## NbSn2Se6 (C2/m), on the lattice of NbSn2S6
HSE06+D3(BJ) results
density of states within about 0.2 eV of the Fermi level: 0.110 states/eV per atom

## VMn3Se6 (R-3)
r2SCAN meta-GGA results
density of states within about 0.2 eV of the Fermi level: 0.492 states/eV per atom
spin polarisation near the Fermi level: 99.98 %
largest spin moment on one atom: 4.128 μB

## Hf2Rh3 (Immm), using the V2Rh3 cell parameters
vdW-DF results
density of states within about 0.2 eV of the Fermi level: 0.593 states/eV per atom

## WCrNi (Imma)
DFT (PBEsol) results
density of states within about 0.2 eV of the Fermi level: 1.123 states/eV per atom